DFT results

Within SG4, Ta substituting for Hf (next to 6 C) in Hf4NbC4N (R-3m) (1 in 16) is found to have a near-Fermi-level density of states (DOS, window half-width ≈ 0.4 eV) of 0.241 states/eV per atom.
Within r2SCAN, tin on the indium site (site 2 of 2) in tetragonal In₃GaN₄ (No. 121) (doped with 8.33% tin) is found to have a unit cell dimension a of 4.876 Å, a lattice constant c of 9.757 Å, a ⟨d⟩ from the doped site to its 4 NNs of 2.119 Å and a relative change in mean atomic volume of 0.474 %.
Within PBEsol, the (100) surface of PtNi2 (C2/m) (15.4 Å film) is found to have a net spin moment of 0.58 μB per atom.
Within PET-OMat-S (machine-learned potential), a neutral indium-site vacancy (site 2 of 2) in tetragonal In₅Ga₃Te₈ (No. 139) (32-atom supercell, referenced to the pure elements) is found to have a formation energy of 0.81 eV.
In the lab, undoped CaTiO3 (Pnma) shows a band gap of 3.6 eV (approximate). Phosphorus on the oxygen site (4-fold site) in orthorhombic calcium titanate (No. 74) (1 in every 24 substituted) was studied in r2SCANh, where its calculated largest energy gap near the Fermi level equals 1.567 eV, its calculated highest occupied to lowest unoccupied eigenvalue gap equals 1.567 eV, its total magnetization of the cell equals 1 Bohr magnetons and its maximum local spin moment equals 0.435 Bohr magnetons.
Iodine on the tellurium site in orthorhombic Sc₄As₃Te (No. 65) (1 in every 4 substituted) was studied in rev-vdW-DF2, where its near-Fermi-level density of states (DOS, window half-width ≈ 0.4 eV) equals 0.352 states/eV per atom.
hexagonal Y₂ScGa₆ (No. 191) was studied in HISS, where its calculated energy gap equals 0.00 eV.
tetragonal CuGaAl (No. 129) was studied in SevenNet-0 (machine-learned potential), where its V/N equals 16.2 Å³/atom.